Q: What does RPBE on r2SCAN geometries give for vacancy-assisted Hf migration in AlNi (No. 221) (Al-substitutional, in a pair with V_Al, rich limits at Δμi = 0 or zero vacancy formation energy, whichever is reached first, without other compounds) (remark: the same calculation in r2SCAN missed its lab check; an upper bound; diffusion in real samples may be far faster)?
A: The Q with thermal equilibrium vacancies (Ni-rich limit) is 2.28 eV and the Q with thermal equilibrium vacancies (Al-rich limit) is 3.32 eV.